First-principles data

monoclinic Cu2HgGeSe2Te2 (C2), substitutional Au impurity at the Hg site (Au_Hg), 1 in 4 by GGA-PBEsol → DOS near EF (about ±0.4 eV) 0.261 states/eV per atom
YAgSSe (R-3m) by DFT-LDA → average volume per atom 21.7 Å³/atom
tetragonal Ca5Ag (P4/mmm) by PET-OMAD-S (machine-learned potential) → formation energy -0.09 eV/atom
VMo2TaS8 (Pmm2), Cr substituting for Mo (site 2 of 2), 1 in 4 by optB88-vdW → DOS near EF (about ±0.4 eV) 0.519 states/eV per atom, spin polarisation in the vicinity of the Fermi level -9.27 %, net μ_spin per cell 1.023 Bohr magnetons, largest local magnetic moment (spin contribution) 1.029 Bohr magnetons
monoclinic HfZr5N5 (C2/m), (100) surface, 14.5 Å film by GGA-PBEsol → electron work function 2.94 eV
SrIn2O4 (P21/m) by DSH → calculated VBM–CBM gap 4.84 eV [experiment: SrIn2O4 (tunnel structure, Pnma): band gap 3.6 eV]
tetragonal CaSnS2 (P4/nmm), substitutional Pb impurity at the Sn site (Pb_Sn), 1 in 8 by DFT-LDA (remark: doubtful: it includes the strain energy of another functional's geometry) → substitution energy -0.17 eV
triclinic Al5Ga3Ge4O20 (P1) by r²SCAN (remark: doubtful) → optical absorption threshold at 10 per micron 5.659 eV